compound; case; method; remark; net spin within the atom's Voronoi cell [electrons]; integrated s spin density inside the atomic PAW sphere [electrons]; p-orbital spin population in the atom's PAW sphere [electrons]; d-projected spin magnetization within the atom's PAW sphere [electrons]
diamond cubic Si; point defect Hf_i, charge 0, spin 1, about C3v symmetry, nucleus: Si with 4 Si at 2.31 to 2.36 Å, 4.83 Å from the atom with the most spin, mean of 3 alike; HSE06; "the ground state is unsure; sensitive to the k-mesh"; 0.012; 0.003; 0.001; 0.002